First-principles data

- AlLa3S7Ti (10-11) surface [P63], outermost layer half a plane of S, subsurface S, from the bulk band edges: r2SCAN meta-GGA ionization potential 4.33 eV
- K3NaO6Th2 [C2/c], missing oxygen atom, 8f lattice site located at 0.15, 0.27, 0.65: r2SCAN with HSE06 band edges (remark: further charges may be stable) number of unpaired spins in charge state +2 0.00, number of unpaired spins in charge state +1 1, number of unpaired spins in charge state 0 0.00
- CoNd2O14S2Te2 (010) surface [P-1], outermost layer O, subsurface O and O, from the bulk band edges: HSE06 hybrid DFT (remark: 4f levels left out) conduction band minimum below the vacuum level 2.67 eV
- C4H6CdN8S2 [P21/c]: r2SCAN+rVV10 energy above the ground-state hull 290 meV/atom, cohesive energy 4.27 eV per atom, ρ 2.46 g/cm^3
- BiCaCuS3 (001) surface [P21/m], outermost layer S, subsurface S and Bi: r2SCAN meta-GGA outward shift δz of outer S atoms with respect to mid-slab 0.01 Å
- As3Cd2Ge2P (11-1) surface [C2], outermost layer As, subsurface Ge, from the bulk band edges: HSE06 hybrid DFT conduction band minimum below the vacuum level 4.42 eV
- P10Zn7 [Fdd2], oxygen substitutional on phosphorus, 16b (0.08, 0.25, 0.21): r2SCAN with HSE06 band edges zero-phonon transition energy for hole capture by the q = -1 defect 1.24 eV, relaxation energy for hole capture in charge state -1 0.43 eV, mean energy of the phonons coupled to hole capture by a centre of charge -1 25 meV, Huang–Rhys factor S (lower bound, hole capture, q = -1) 17.0, classical barrier for nonradiative hole capture in charge state -1 0.38 eV, PL peak position for radiative hole capture by the -1 charge state 0.81 eV
- Ba2CoCu2O2S2 (101) surface [I4/mmm], outermost layer half a plane of O, subsurface Ba, from the bulk band edges: r2SCAN meta-GGA conduction band minimum below the vacuum level 2.16 eV
- zinc-blende SeZn, migration of the magnesium interstitial, charge state +2: RPA+ on r2SCAN's orbitals (remark: this method missed its lab check) activation energy for 3D migration 0.83 eV
- Cd4SeTe3 [Pmm2], neodymium substitutional on cadmium, Wyckoff position 1b at (0, 0.5, 0.04), most favourable chemical potential limit for the defect: r2SCAN+rVV10 with HSE06 band edges defect formation energy E^f for a mid-gap Fermi level 1.08 eV
- AgCuIn2S4 (101) surface [I-4], outermost layer Ag, subsurface S, from the bulk band edges: r2SCAN meta-GGA conduction band minimum below the vacuum level 4.90 eV
- Ba3InPd3 (001) surface [Cmcm], outermost layer Ba, subsurface Pd: r2SCAN meta-GGA electron work function 2.11 eV
- AlSb2Ti5 (101) surface [I4/mcm], outermost layer Ti, subsurface Sb: r2SCAN meta-GGA outward shift δz of outer Ti atoms with respect to mid-slab -0.32 Å
- AlCuSe4Sn [I-4], antisite tin on the copper sublattice: HSE06 hybrid DFT (remark: further charges may be stable) transition level ε(2+/3+) measured from the VBM 0.24 eV, transition level ε(2+/3+) measured down from the CBM 1.34 eV, transition level ε(+/2+) measured from the VBM 0.36 eV, transition level ε(+/2+) measured down from the CBM 1.22 eV, transition level ε(0/+) measured from the VBM 1.56 eV, donor ionization energy (0/+) 0.02 eV
- fluorite O2Pu (110) surface, outermost layer O2Pu, subsurface O2Pu: r2SCAN meta-GGA outward shift δz of outer Pu atoms with respect to mid-slab -0.16 Å, outward shift δz of outer O atoms with respect to mid-slab -0.06 Å
- FOY [Pnma], carbon substitutional on oxygen: r2SCAN with HSE06 band edges no-phonon line energy for electron trapping by the defect in charge state +4 3.88 eV, structural relaxation energy after a defect of charge +4 captures an electron 1.61 eV, ⟨ħω⟩ (e⁻ capture, initial q = +4) 87 meV, classical electron capture barrier for charge state +4 0.80 eV, Eem (radiative e⁻ capture, initial charge +4) 2.27 eV, emission FWHM at 300 K for electron capture in charge state +4 0.91 eV